PBEsol predicts that phase III nitrate of potash (pressure: 8 GPa) (remark: doubtful) has a c-axis phonon thermal conductivity κph at room temperature of 1.695 W m-1 K-1. Measurements on KNO3 (orthorhombic, Pnma) at ambient pressure find a thermal conductivity of 2.1 W/(m K) (polycrystal, 298 K). PBE+D3(BJ) gives cadmium(II) chloride (CdCl2) (space group R-3m) (remark: doubtful) a c-axis phonon thermal conductivity κph at room temperature of 0.708 W m-1 K-1 and an average lattice thermal conductivity of the isotopically pure crystal at room temperature of 2.233 W m-1 K-1.